Simulation summary

crystal	space group	functional	calculated band-gap energy [eV]
intermetallic ZrPb	Cmcm, orthorhombic	DFT (PBEsol)	0.00